Computed values

Within rev-vdW-DF2 on r2SCAN+rVV10 geometries, one He atom in a-SiOₓ (x = 1.5, Si44O66 model) (at one cell's bottleneck, in a ring of 8 Si and 7 O atoms, centred 1.93 Å from the nearest atom of the undisturbed glass, closest contact He to O 2.25 Å) (remark: not checked against measurements; the glass is a bond-switching model) is found to have an ETS − E_gas for permeation (TS: highest point of the easiest path through the glass, gas: free-gas reference state) of 0.55 eV and an activation energy for diffusion, from the most stable site to the top of the easiest path through the glass of 0.59 eV. An O vacancy (charge 0; 0.1 Å into the amorphous HfO2 from the interface; nearest its centre are Zn at 1.5 Å, Hf at 2.0 Å and O at 2.1 Å) in a stack of all-amorphous HfO2-on-In3GaZn2O8 stack was studied in PBEsol on HSE06 geometries (remark: atoms' shifts narrowly missed their lab check; one small model of the interface), where its initial-state shift in the 1s binding energy of one oxygen atom caused by the defect centered 2.8 Å away equals 0.00 eV, its initial-state shift in the 1s binding energy of one oxygen atom caused by the defect centered 3.0 Å away equals -0.01 eV, its initial-state ΔBE(O 1s) due to the defect (avg. of 2 atoms, 3.1 Å from defect center) equals 0.14 eV, its defect-induced chemical shift of the oxygen 1s binding energy (initial state, one atom, lower-valued of 2 environments at 3.2 Å from the defect centre) equals -0.24 eV, its defect-induced initial-state O 1s binding-energy shift for one atom 3.2 Å from the defect center (higher-valued of 2 site types at that distance) equals 0.10 eV and its initial-state shift in the 1s binding energy of one oxygen atom caused by the defect centered 3.3 Å away equals 0.09 eV. An In atom (bonded to 5 O; 3.82 Å from the defect) at interstitial H (charge -1; as H on metal; nearest metals Ga at 1.7 Å, In at 2.3 Å, Ga at 2.9 Å, Ga at 3.2 Å and In at 3.3 Å) in amorphous oxide of In and Ga in the atomic ratio 3:1 was studied in r²SCAN (remark: not checked against measurements; a learned potential made the glass; usually not the lowest form at this charge; without the cell's charged background, about 0.2 eV higher per unit of positive charge; with the core hole its sign may differ), where its initial-state In 1s core-level binding energy shift relative to the In average in the defect-free film equals 0.33 eV and its initial-state ΔBE(In 1s) vs. the same atom without the defect equals -0.10 eV. Within PBEsol ΔSCF on r2SCAN+rVV10 geometries, a surface Ga atom (bonded to 3 N, and to O of the adsorbate; 0.1 Å above the adsorbate-free surface's top heavy atom) beside reacted iPrOH (split into C3H7O (on Ga) and H (on N)) on bare GaN(10-10) surface (surface coverage 1.01 nm⁻²) (remark: its lab check passed, but had no case like this; other products may be lower) is found to have a Ga 2p3/2 core-level shift with respect to the substrate line of 0.13 eV. Within optB88-vdW//rev-vdW-DF2, conversion of one Ni(CO)4(g) with 4 N2O(g) to Ni(s), releasing 4 CO2(g) and 4 N2(g) (remark: this method missed its lab check, putting depositions too far uphill) is found to have an electronic energy of reaction of -11.27 eV, a Gibbs reaction energy at 200 °C, all gases at 1 bar each of -13.09 eV, a Gibbs reaction energy at 300 °C, all gases at 1 bar each of -13.44 eV and a Gibbs reaction energy at 400 °C, all gases at 1 bar each of -13.80 eV. one Se atom on free-standing monolayer 1H-WSe2 with two Se vacancies, one in each face and as close as they can be (TS geometry for crossing the membrane) was studied in r2SCAN+rVV10 (remark: bonds of the sheet break open; changing places with one of the sheet's atoms may be far easier; within the noise), where its partial-Hessian harmonic wavenumber of the guest, 3rd highest mode, imaginary reported as negative equals -69 cm⁻¹. The F-Sr pair (F(O)–Sr(Zr)) in monoclinic ZrO2 in P21/c (charge 0, spin 1/2, on the O site with 3 Zr at a mean 2.09 Å, about C1 symmetry, nucleus: O with 1 O at 2.09 Å and 4 Zr at 2.21 to 2.44 Å, 2.09 Å from the atom with the most spin) was studied in PBEsol on HSE06 geometries (remark: this charge is never the stable one), where its ¹⁷O Fermi contact term equals -57.7 MHz, its axial component of the ¹⁷O hyperfine tensor, (A∥ − A_iso)/2 equals -61.4 MHz, its ¹⁷O nuclear quadrupole coupling e²Qq/h equals -5.75 MHz and its local spin population from Voronoi analysis equals 0.393 electrons. A C atom (in a molecule with no bond to the surface; bonded to 3 H and C; one of 3 alike) of intact adsorbed dicobalt hexacarbonyl tert-butylacetylene on (0001)-oriented α-Al2O3 with its surface hydroxylated to 15.3 bridging OH per nm² (surface coverage 0.73 nm⁻²) was studied in r2SCAN+rVV10, where its r(C-H) equals 1.09 Å, its C-C bond distance equals 1.54 Å and its height h above the top non-H atom of the adsorbate-free slab equals 3.4 Å.